DFT results

r2SCAN+rVV10 gives RbMgScTe$_{3}$ (P2$_{1}$/m) a V/N of 34.5 A^3/atom.